{"formula": "WO2I(a) → WOI(a) + O(a) on the Si-terminated (112) face of the tetragonal polymorph of WSi2", "xc": "rev-vdW-DF2", "remark": "this method puts whole depositions too far uphill; the surface itself rearranges", "energy change of the surface reaction, each species adsorbed on its own [eV]": 0.11}
{"formula": "clean Ru(0001) surface", "case": "reaction Et2S → C4H9S* + H* (by C-H scission; Et2S = diethyl sulfide), surface cell area 1.01 nm²", "xc": "r²SCAN+rVV10", "remark": "not checked against measurements", "energy change from isolated reactants to adsorbed products, surface annealed [eV]": -2.79}
{"formula": "the reaction H2* + F* → HF* + H* on Si-terminated C49-TiSi2(021) (axes a < c < b)", "xc": "r²SCAN+rVV10//rev-vdW-DF2", "remark": "not checked against measurements", "energy change of the surface reaction, each species adsorbed on its own [eV]": 0.73}
{"formula": "the reaction AlCl2* → AlCl* + Cl* on Ir(111)", "xc": "rev-vdW-DF2", "remark": "this method puts whole depositions too far uphill", "energy change of the surface reaction, each species adsorbed on its own [eV]": 0.05}
{"formula": "surface reaction AlH3Cl(ads) + MoO2Cl(ads) → MoHO2Cl(ads) + AlH2Cl(ads) on Mo(110)", "xc": "optB88-vdW//rev-vdW-DF2", "remark": "this method puts whole depositions too far uphill; a bond is so stretched that an adsorbate may be little more than its pieces", "energy change of the surface reaction, each species adsorbed on its own [eV]": -0.30}
{"formula": "Al(N(CH3)2)3* + TiI4* → Al(N(CH3)2)3I* + TiI3* on the Al-terminated Al3Ti(110) surface", "xc": "rev-vdW-DF2", "remark": "this method puts whole depositions too far uphill", "energy change of the surface reaction, each species adsorbed on its own [eV]": 0.36}
{"formula": "surface reaction WCl6(ads) + Si(CH3)3(ads) → WCl5(ads) + SiCl(CH3)3(ads) on W(110)", "xc": "rev-vdW-DF2", "remark": "this method puts whole depositions too far uphill", "energy change of the surface reaction, each species adsorbed on its own [eV]": -2.45}
{"formula": "methyl-terminated OSG (SiCOH) with Me/Si ≈ 0.33 (Si30C10O55H30 cell)", "case": "reaction Si-O + HF → Si-F + H-O of one molecule with one Si-O bond, one representative site, d(Si–O) = 1.62 Å, ∠Si–O–Si = 132°, attacked Si bound to 4 O, leaving O to 2 Si", "xc": "PBE0-D3(BJ) on r²SCAN+rVV10 geometries", "remark": "the same calculation in r2SCAN+rVV10 missed its lab check on reaction energies; the glass is a bond-switching model", "reaction energy relative to the gas-phase molecule and the pristine glass (negative = exothermic) [eV]": -0.02}
{"formula": "amorphous TiO2 with 4.1×10¹⁴ OH/cm²", "case": "reaction O-H* + TiCl4 → O-TiCl3* + HCl at a full inhibitor layer of butanethiol (bound by BuSH + OH* → C4H9S* + H2O; 2.7 per nm²), surface cell area 1.46 nm²", "xc": "r²SCAN+rVV10", "remark": "not checked against measurements; one patch of a glass that a learned potential made", "energy change of reaction from isolated reactants to adsorbed products [eV]": -0.68}
{"formula": "formation of MoF* and HF* from MoF2* and H* on Si-terminated MoSi2(10-11) (hexagonal phase)", "xc": "optB88-vdW//rev-vdW-DF2", "remark": "this method puts whole depositions too far uphill", "energy change of the surface reaction, each species adsorbed on its own [eV]": 0.98}
{"formula": "the reaction CH3* → CH2* + H* on Cu(111)", "xc": "RPBE//rev-vdW-DF2", "remark": "not checked against measurements", "energy change of the surface reaction, each species adsorbed on its own [eV]": 0.87}
{"formula": "β-Si3N4(0001) with 6.0 OH/nm² and 6.0 NH/nm²", "case": "reaction N-H* + MoOF4 → N-MoOF3* + HF, surface cell area 1.50 nm²", "xc": "optB88-vdW//r²SCAN+rVV10", "remark": "not checked against measurements; the gaseous product is hardly bound there; the slab has a lower form", "energy change of reaction from isolated reactants to adsorbed products [eV]": 0.97}